First-principles data

Crystal & Symmetry & Case & Method & Remark & γ$_{surf}$ [J/m²] & observed \\
\hline
In & P4132 & (001) surface, 4.0 Å film & r2SCAN meta-GGA & - & 0.42 & In (I4/mmm): mean surface energy 0.63 J/m² (generally measured just below the melting point) \\
SrTcO3 & C2/m & (110) surface, 10.4 Å film & DFT-LDA & doubtful: it includes the strain energy of another functional's geometry & 0.90 & - \\
(11$\bar{2}$0) Pt$_2$Cu$_3$Al$_2$ surface & R3m, no. 160 & 6.9 Å thick film & BEEF-vdW & doubtful: it includes the strain energy of another functional's geometry & 1.41 & - \\
(100) Zr$_2$Co$_2$Sn surface & Cmmm, no. 65 & 5.8 Å thick film & rev-vdW-DF2 & doubtful: it includes the strain energy of another functional's geometry & 2.00 & - \\
(100) NiIn$_3$ surface & P4$_2$/mnm, no. 136 & 13.5 Å thick film & GAM & doubtful: it includes the strain energy of another functional's geometry & 0.56 & - \\
HfVAu4 & P4/mmm & (110) surface, 7.4 Å film & DFT (PBEsol) & - & 1.34 & - \\
(100) Ag$_4$Cu surface & P4/nmm, no. 129 & 11.4 Å thick film & AM05 & doubtful: it includes the strain energy of another functional's geometry & 1.32 & - \\
(110) Ba$_2$Cd surface & I4/mmm, no. 139 & 14.8 Å thick film & PBEsol+SOC & - & 0.43 & - \\
(100) SrZnBiSb surface & I4/mmm, no. 139 & 6.7 Å thick film & r2SCAN+SOC & doubtful: it includes the strain energy of another functional's geometry & 0.57 & - \\
MnFe2 & Fmmm & (001) surface, 6.0 Å film & MEAM (force field) & - & 2.31 & - \\
(110) Sc$_5$Co$_4$Sn surface & P4/mmm, no. 123 & 6.5 Å thick film & HSE12s & doubtful: it includes the strain energy of another functional's geometry & 1.36 & - \\
(100) YCo$_2$Ge$_2$ surface & I4/mmm, no. 139 & 7.8 Å thick film & vdW-DF3-opt1 & doubtful: it includes the strain energy of another functional's geometry & 2.03 & - \\